Relaxed structures from a DFT study of cyclo[CCCHCHCH] adsorbed on Co/Si-terminated CoSi2(110)

They can include metastable forms and reference structures, such as a clean host or a free molecule. Learned potentials proposed many of the starting structures, and made any amorphous part.

A slab (C5Co30H3Si60), relaxed in rev-vdW-DF2 with the first 54 atoms held:
98
Lattice="11.3475 0 0 -3.7825 10.6985 0 0 0 25" pbc="T T F"
Co 0 0 6
Si 6.935 0.446 6
Si 9.456 1.337 6
Co 5.043 1.783 6
Si 0.63 2.229 6
Si 3.152 3.12 6
Co -1.261 3.566 6
Si 5.674 4.012 6
Si 8.195 4.904 6
Co 3.783 5.349 6
Si -0.63 5.795 6
Si 1.891 6.687 6
Co -2.522 7.132 6
Si 4.413 7.578 6
Si 6.935 8.47 6
Co 2.522 8.915 6
Si -1.891 9.361 6
Si 0.63 10.253 6
Si 1.261 0.446 7.891
Co 8.195 0.892 7.891
Si 3.783 1.337 7.891
Si 6.304 2.229 7.891
Co 1.891 2.675 7.891
Si 8.826 3.12 7.891
Si 0 4.012 7.891
Co 6.935 4.458 7.891
Si 2.522 4.904 7.891
Si 5.043 5.795 7.891
Co 0.63 6.241 7.891
Si 7.565 6.687 7.891
Si -1.261 7.578 7.891
Co 5.674 8.024 7.891
Si 1.261 8.47 7.891
Si 3.782 9.361 7.891
Co -0.63 9.807 7.891
Si 6.304 10.253 7.891
Co 0 0 9.783
Si 6.935 0.446 9.783
Si 9.456 1.337 9.783
Co 5.043 1.783 9.783
Si 0.63 2.229 9.783
Si 3.152 3.12 9.783
Co -1.261 3.566 9.783
Si 5.674 4.012 9.783
Si 8.195 4.904 9.783
Co 3.783 5.349 9.783
Si -0.63 5.795 9.783
Si 1.891 6.687 9.783
Co -2.522 7.132 9.783
Si 4.413 7.578 9.783
Si 6.935 8.47 9.783
Co 2.522 8.915 9.783
Si -1.891 9.361 9.783
Si 0.63 10.253 9.783
Co 8.2 0.895 11.609
Co 6.946 4.454 11.602
Co 5.674 8.026 11.604
Si 1.254 0.432 11.688
Si 3.769 1.356 11.655
Si 6.31 2.229 11.67
Co 1.868 2.668 11.659
Si 8.832 3.118 11.695
Si -0.021 4.015 11.692
Si 2.525 4.878 11.656
Si 5.053 5.794 11.671
Co 0.64 6.267 11.727
Si 7.554 6.683 11.683
Si -1.291 7.567 11.697
Si 1.328 8.488 11.749
Si 3.784 9.365 11.723
Co -0.604 9.787 11.724
Si 6.305 10.252 11.695
Co 5.05 1.76 13.5
Si 0.59 2.218 13.502
Si 3.215 3.138 13.519
Si 5.665 4.005 13.509
Co 3.777 5.365 13.499
Si -0.748 5.769 13.465
Si -1.997 9.306 13.467
Si 6.989 0.486 13.556
Si 9.39 1.309 13.553
Co 10.056 3.554 13.577
Si 8.102 4.857 13.562
Si 1.897 6.642 13.589
Co 8.751 7.103 13.566
Si 4.476 7.575 13.553
Si 6.845 8.449 13.567
Si 0.608 10.284 13.586
Co 7.545 10.692 13.566
Co 2.66 8.963 13.715
C 1.518 7.779 15.024
C 1.023 9.163 15.023
C 1.942 7.505 16.369
C 1.177 9.644 16.368
H 2.418 6.578 16.688
H 0.957 10.663 16.686
C 1.669 8.614 17.181
H 1.87 8.687 18.248

A slab (C5Co30H3Si60), relaxed in rev-vdW-DF2 with the first 54 atoms held:
98
Lattice="11.3475 0 0 -3.7825 10.6985 0 0 0 25" pbc="T T F"
Co 0 0 6
Si 6.935 0.446 6
Si 9.456 1.337 6
Co 5.043 1.783 6
Si 0.63 2.229 6
Si 3.152 3.12 6
Co -1.261 3.566 6
Si 5.674 4.012 6
Si 8.195 4.904 6
Co 3.783 5.349 6
Si -0.63 5.795 6
Si 1.891 6.687 6
Co -2.522 7.132 6
Si 4.413 7.578 6
Si 6.935 8.47 6
Co 2.522 8.915 6
Si -1.891 9.361 6
Si 0.63 10.253 6
Si 1.261 0.446 7.891
Co 8.195 0.892 7.891
Si 3.783 1.337 7.891
Si 6.304 2.229 7.891
Co 1.891 2.675 7.891
Si 8.826 3.12 7.891
Si 0 4.012 7.891
Co 6.935 4.458 7.891
Si 2.522 4.904 7.891
Si 5.043 5.795 7.891
Co 0.63 6.241 7.891
Si 7.565 6.687 7.891
Si -1.261 7.578 7.891
Co 5.674 8.024 7.891
Si 1.261 8.47 7.891
Si 3.782 9.361 7.891
Co -0.63 9.807 7.891
Si 6.304 10.253 7.891
Co 0 0 9.783
Si 6.935 0.446 9.783
Si 9.456 1.337 9.783
Co 5.043 1.783 9.783
Si 0.63 2.229 9.783
Si 3.152 3.12 9.783
Co -1.261 3.566 9.783
Si 5.674 4.012 9.783
Si 8.195 4.904 9.783
Co 3.783 5.349 9.783
Si -0.63 5.795 9.783
Si 1.891 6.687 9.783
Co -2.522 7.132 9.783
Si 4.413 7.578 9.783
Si 6.935 8.47 9.783
Co 2.522 8.915 9.783
Si -1.891 9.361 9.783
Si 0.63 10.253 9.783
Si 3.777 1.404 11.63
Si 6.277 2.296 11.622
Co 1.855 2.645 11.604
Co 6.973 4.478 11.607
Si 2.536 4.843 11.64
Si 5.064 5.74 11.639
Co 0.662 6.246 11.619
Co 5.66 7.991 11.612
Si 1.221 0.411 11.705
Co 8.099 0.859 11.709
Si 8.845 3.11 11.695
Si -0.014 4.027 11.691
Si 7.613 6.723 11.717
Si -1.21 7.617 11.708
Co -0.534 9.854 11.714
Si 6.238 10.233 11.691
Si 1.336 8.466 11.808
Si 3.741 9.3 11.807
Si 0.581 2.202 13.541
Co 4.903 2.252 13.487
Co -1.244 3.62 13.535
Co 3.893 5.019 13.527
Si 8.238 4.979 13.538
Si 1.98 6.378 13.519
Si 4.562 7.279 13.534
Co 7.448 10.668 13.536
Si 9.389 1.415 13.598
Si -0.534 5.835 13.594
Co -2.458 7.215 13.56
Si 6.86 8.395 13.583
Si -1.908 9.487 13.583
Si 2.792 3.024 13.719
Si 6.014 4.205 13.737
Si 3.945 0.106 13.773
Si 6.954 1.161 13.766
Co 2.674 8.515 13.846
C 1.418 9.882 14.806
C 2.783 10.363 14.811
C 1.391 8.639 15.513
C 3.581 9.412 15.521
H 0.512 8.022 15.693
H 4.651 9.485 15.705
C 2.723 8.351 15.952
H 3.033 7.464 16.503

A slab (C5Co30H3Si60), relaxed in rev-vdW-DF2 with the first 54 atoms held:
98
Lattice="11.3475 0 0 -3.7825 10.6985 0 0 0 25" pbc="T T F"
Co 0 0 6
Si 6.935 0.446 6
Si 9.456 1.337 6
Co 5.043 1.783 6
Si 0.63 2.229 6
Si 3.152 3.12 6
Co -1.261 3.566 6
Si 5.674 4.012 6
Si 8.195 4.904 6
Co 3.783 5.349 6
Si -0.63 5.795 6
Si 1.891 6.687 6
Co -2.522 7.132 6
Si 4.413 7.578 6
Si 6.935 8.47 6
Co 2.522 8.915 6
Si -1.891 9.361 6
Si 0.63 10.253 6
Si 1.261 0.446 7.891
Co 8.195 0.892 7.891
Si 3.783 1.337 7.891
Si 6.304 2.229 7.891
Co 1.891 2.675 7.891
Si 8.826 3.12 7.891
Si 0 4.012 7.891
Co 6.935 4.458 7.891
Si 2.522 4.904 7.891
Si 5.043 5.795 7.891
Co 0.63 6.241 7.891
Si 7.565 6.687 7.891
Si -1.261 7.578 7.891
Co 5.674 8.024 7.891
Si 1.261 8.47 7.891
Si 3.782 9.361 7.891
Co -0.63 9.807 7.891
Si 6.304 10.253 7.891
Co 0 0 9.783
Si 6.935 0.446 9.783
Si 9.456 1.337 9.783
Co 5.043 1.783 9.783
Si 0.63 2.229 9.783
Si 3.152 3.12 9.783
Co -1.261 3.566 9.783
Si 5.674 4.012 9.783
Si 8.195 4.904 9.783
Co 3.783 5.349 9.783
Si -0.63 5.795 9.783
Si 1.891 6.687 9.783
Co -2.522 7.132 9.783
Si 4.413 7.578 9.783
Si 6.935 8.47 9.783
Co 2.522 8.915 9.783
Si -1.891 9.361 9.783
Si 0.63 10.253 9.783
Co 1.888 2.687 11.615
Co 0.646 6.288 11.629
Co -0.644 9.771 11.599
Si 1.276 0.448 11.673
Co 8.226 0.912 11.674
Si 3.754 1.311 11.672
Si 6.275 2.19 11.714
Si 8.877 3.159 11.697
Si 0.01 4.039 11.698
Co 6.936 4.415 11.679
Si 2.515 4.923 11.692
Si 5.035 5.781 11.69
Si 7.55 6.662 11.664
Si -1.293 7.545 11.709
Co 5.664 8.012 11.682
Si 1.284 8.518 11.714
Si 3.785 9.401 11.688
Si 6.321 10.225 11.679
Si 9.609 1.34 13.444
Si 5.548 3.964 13.494
Co 3.742 5.391 13.544
Si 4.304 7.651 13.529
Si 7.019 8.452 13.528
Co -3.713 10.675 13.514
Co 4.938 1.695 13.556
Si 0.679 2.256 13.589
Si 3.095 3.115 13.564
Co -1.181 3.622 13.619
Si -0.52 5.832 13.554
Si 1.868 6.801 13.565
Co 8.793 6.951 13.564
Co 2.511 9.138 13.58
Si -1.871 9.252 13.555
Si 0.422 10.193 13.608
Si 7.047 0.724 13.67
Si 8.018 4.737 13.698
C 8.24 1.742 14.85
C 8.528 3.246 14.838
C 8.698 1.278 16.139
C 9.204 3.498 16.063
H 9.542 4.484 16.38
H 8.648 0.235 16.455
C 9.284 2.318 16.842
H 9.757 2.239 17.819
